Computed values

According to r²SCAN+D3(BJ), CdI2-type MgI2 (P-3m1) (+1.6% biaxial strain in the (0001) plane) has a strain normal to the (0001) plane of -0.918 %.